First-principles data

Calculations on an uncharged 180° domain wall in an NbOI2-type monolayer of NbOBr2 (at +4% strain along the metal-oxygen chain axis with the other axis held, started between two pairs of chains, two walls per 2 cells) with PBEsol (remark: not checked against measurements; the wall may be at a saddle, and functionals differ widely) yield a wall energy (negative if stripes are preferred) of 1.15 meV/Å and a peak polar displacement between the walls as a share of the uniform layer's of 1. Calculations on an uncharged 180° domain wall in an NbOI2-type monolayer of NbOCl2 (started between two pairs of chains, two walls per 4 cells) with LDA (remark: not checked against measurements; the wall may be at a saddle, and functionals differ widely) yield a wall energy (negative if stripes are preferred) of 0.10 meV/Å, a wall width (from the steepest gradient between rows) of 4.0 Å and a peak polar displacement between the walls as a share of the uniform layer's of 1. With r2SCAN+rVV10, we obtain for an uncharged 180° domain wall in an SnS-type monolayer of GeSe (started on a row with an upper metal, two walls per 10 cells) (remark: not checked against measurements; the wall may be at a saddle, and functionals differ widely) a wall energy (negative if stripes are preferred) of 177.60 meV/Å, a wall width (from the steepest gradient between rows) of 4.4 Å and a peak polar displacement between the walls as a share of the uniform layer's of 1.06. With LDA, we obtain for an uncharged 180° domain wall in an NbOI2-type monolayer of NbOI2 (at +2% strain along the metal-oxygen chain axis with the other axis held, started within a pair of chains, two walls per 4 cells) (remark: not checked against measurements; the wall may be at a saddle, and functionals differ widely) a wall energy (negative if stripes are preferred) of 0.45 meV/Å, a wall width (from the steepest gradient between rows) of 3.2 Å and a peak polar displacement between the walls as a share of the uniform layer's of 0.99. With r2SCAN+rVV10, we obtain for an uncharged 180° domain wall in an SnS-type monolayer of SnTe (started between two rows, two walls per 10 cells) (remark: not checked against measurements; the walls overlap; the wall may be at a saddle, and functionals differ widely) a wall energy (negative if stripes are preferred) of 15.64 meV/Å and a peak polar displacement between the walls as a share of the uniform layer's of 0.63.